First-principles data

Q: What does r2SCAN+rVV10 give for the etch step (*Ge)SiF3 + HCl(g) → *GeH + SiClF3(g) (HCl breaking the last Si-Ge back bond) on Ge(111):H (1 H per top Ge) (supercell cross-section 1.25 nm²)?
A: The change in outward dipole moment per cell from the initial surface to the transition state is -0.25 e Å, the partial atomic charge (Hirshfeld) of the reacting Ge in the transition structure is 0.05 e, the partial atomic charge (Hirshfeld) of the reacting Si in the transition structure is 0.50 e, the partial atomic charge (Hirshfeld) of the reacting Cl in the transition structure is -0.16 e, the partial atomic charge (Hirshfeld) of the reacting H in the transition structure is -0.02 e and the outward dipole difference per cell, μ_final − μ_initial, between the surfaces after and before the step, with any gaseous product desorbed is 0.27 e Å.

Task: estimate the PBEsol on rescaled r2SCAN geometries result for an interstitial bromine atom (Br_i) in Ni3Al (trinickel aluminide) in Pm-3m (energetically most favorable site, Br–Ni coordination number 6, host Ni moved off regular sites, Br supplied by HBr releasing H2) (remark: not checked against measurements; run without spin, though r2SCAN would give the crystal moments; the small cell strains the interstitial, raising its energy).
Answer: solution energy without ZPE correction 5.59 eV and solution energy including r2SCAN zero-point energy 5.61 eV